Calculated properties

With PBEsol, we obtain for V solute substituting for Ta at the edge dislocation with Burgers vector 1/2⟨111⟩ in Ta in Im-3m, no. 229 (1/2⟨111⟩(110) slip system, dislocation line along ⟨112⟩, one defect every 8.0 Å along the dislocation) a shortest bond length of V at the dislocation core of 2.47 Å, a Löwdin Q(V), core site of 0.34 e, a distance r from the core center, most stable site of 1.2 Å and a Voronoi excess volume of its most favourable core site before segregation of -3.2 %.